DFT results

β-Si₃N₄(0001) with 6.0 NH₂/nm² and 6.0 NH/nm², band of the antisymmetric N-C stretch of CH3 bonded to N (one mode per cell) at the reacting site after the step N-H* + SiMe3(NMe2) → N-SiMe2(NMe2)* + CH4, 1.5 nm² per periodic cell
functional: DFT (PBEsol)
remark: such values missed their lab check in r2SCAN+rVV10; the product may have lower forms
harmonic frequency ω: 1192 cm-1

alpha-cristobalite SiO₂ (101) surface carrying 4.9 × 10¹⁴ single silanols/cm², loss peak (mostly the O-H stretch of OH bonded to Hf; the higher in wavenumber of 2 such) in the infrared difference spectrum (after less before, reacting groups only, field normal to the surface, 20 cm-1 line width) of the step Hf-O-H* + ZnEt2 → Hf-O-ZnEt* + C2H6 (earlier: HfCl4 binds at O-H and loses Cl as HCl, then H2O replaces the grafted group's Cl with OH, releasing HCl (three times)), 1.6 nm² per periodic cell
functional: r2SCAN+rVV10
remark: such values missed their lab check in r2SCAN+rVV10; the product may have lower forms
harmonic frequency ω: 3928 cm-1

4H-SiC(0001), with one OH on each top Si atom, band of the Si-O stretch of OH bonded to Si (the lower in wavenumber of 2 such; 3 modes per cell) at the reacting site after the step O-H* + Hf(NMe2)4 → O-Hf(NMe2)3* + HNMe2, 1.0 nm² cell
functional: rev-vdW-DF2
remark: an idealized termination; the product may have lower forms
intensity-weighted band centre (harmonic): 834 cm-1

hydroxylated m-HfO₂(1̄11) with 2.3 terminal and 2.3 bridging OH groups per nm², band of the bend of OH bonded to Hf (one mode per cell) at the reacting site before the step O-H* + MoF6 → O-MoF5* + HF, 1.3 nm² per periodic cell
functional: r2SCAN+rVV10
remark: such values missed their lab check in r2SCAN+rVV10; other bonds also changed, which the equation doesn't show
harmonic frequency ω: 692 cm-1

Ru(0001), with a quarter layer of O in hcp hollows (2×2), gain peak (mostly the symmetric C-H stretch of CH3 bonded to Pt) in the infrared difference spectrum (after less before, reacting groups only, field normal to the surface, 20 cm-1 line width) of the step Pt(MeCp)Me3 → C9H15Pt* + H* (Pt(MeCp)Me3 dissociates at a C-H bond of the ring's methyl), 1.0 nm² cell
functional: r2SCAN+rVV10
remark: such values missed their lab check in r2SCAN+rVV10; the product may have lower forms
harmonic frequency ω: 3020 cm-1

bare Mo(110), band of the symmetric C-H stretch of CH3 bonded to Al (one mode per cell) at the reacting site after the step AlMe3 → AlMe2* + Me*, 1.1 nm² cell
functional: r2SCAN+rVV10
remark: such values missed their lab check in r2SCAN+rVV10; the product may have lower forms
harmonic frequency ω: 2998 cm-1
anharmonic vibrational frequency in the Morse approximation: 2869 cm-1
ν̃_harm with H replaced by ²H: 2150 cm-1

a-InGaZnO₄ terminated by OH at an areal density of 6.9 nm⁻², band of the skeletal bend at Al bonded to C and three O (the lower in wavenumber of 2 such; 2 modes per cell) at the reacting site before the step O-AlMe(OiPr)* + H2O → O-Al(OH)(OiPr)* + CH4 (earlier: AlMe2(OiPr) monomer binds at O-H and loses Me as CH4), 1.2 nm² per periodic cell
functional: rev-vdW-DF2
remark: such values missed their lab check in r2SCAN+rVV10; one small patch, and a learned potential made the glass
intensity-weighted band centre (harmonic): 419 cm-1

saturated GaN(101̄0) with one Ga–NH₂ bond per topmost Ga and one N–H bond per topmost N, band of the Ga-N stretch of NH bonded to Ga and Hf (mixed with the Ga-N stretch of NH2 bonded to Ga and Hf; one mode per cell) at the reacting site after the step N-H* + HfCl4 → N-HfCl3* + HCl, 1.0 nm² per periodic cell
functional: rev-vdW-DF2
remark: the product may have lower forms
harmonic frequency ω: 486 cm-1

bare iridium (111) substrate, band of the antisymmetric deformation of CH3 bonded to Si (6 modes per cell) at the reacting site before the step SiMe3* → SiMe2* + Me* (earlier: SiMe3(NMe2) dissociates at its bond to NMe2), 1.0 nm² per periodic cell
functional: r2SCAN+rVV10
remark: such values missed their lab check in r2SCAN+rVV10
intensity-weighted band centre (harmonic): 1433 cm-1
ν̃_harm with H replaced by ²H: 1033 cm-1

hydroxylated α-Al₂O₃(11̄02) (4.1 terminal OH/nm², 4.1 bridging OH/nm²), gain peak (mostly the bend of OH bonded to three Al; the 2nd highest in wavenumber of 3 such) in the infrared difference spectrum (after less before, reacting groups only, field normal to the surface, 20 cm-1 line width) of the step O-H* + HfCl4 → O-HfCl3* + HCl, 1.2 nm² per periodic cell
functional: r2SCAN+rVV10
remark: such values missed their lab check in r2SCAN+rVV10; the product may have lower forms
harmonic frequency ω: 1212 cm-1

hexagonal La₂O₃ (P3̄m1, trigonal), nearest-neighbor Si_{La}–F_{O} pair, charge 0, at a 4-fold site of O, C1 but nearly Cs symmetry, local vibrational mode: the 2nd highest of 2
functional: HSE06 at r2SCAN's lattice
remark: its lab check passed, but had no case like this
harmonic frequency ω: 666 cm-1

saturated AlN(101̄0) with one Al–NH₂ bond per topmost Al and one N–H bond per topmost N, band of the Al-N stretch of NH2 bonded to Al (mixed with the rock of NH2 bonded to Al; motion of the slab's own bonds; 5 modes per cell) at the reacting site after the step N-H* + MoO2Cl2 → N-MoO2Cl* + HCl, 0.9 nm² per periodic cell
functional: r2SCAN+rVV10
remark: the product may have lower forms
intensity-weighted band centre (harmonic): 745 cm-1
ν̃_harm with H replaced by ²H: 691 cm-1